First-principles data

Formula & System & Theory & Remark & h_H above the clean-surface top atomic plane [Å] & d_min(H–Ti) [Å] & d_min(H–Si) [Å] & Nearest H–H distance for the H atom [Å] & d(H–H) to the nearest other atom of the adlayer [Å] & Bader charge on H [e] \\
\hline
saddle point for H migration into the Si/Ti-terminated (0001) surface of Ti₅Si₃ & end states: most stable surface site and most stable subsurface site down to 2.15 Å, moving atom: the most weakly adsorbed of 5 H per cell (10.4 nm⁻²), others remain adsorbed & rev-vdW-DF2 & the highest saddle may be that of a move along the surface; the saddle leads to a state with another adatom moved & 0.84 & 1.85 & 2.19 & 2.27 & 2.27 & -0.52 \\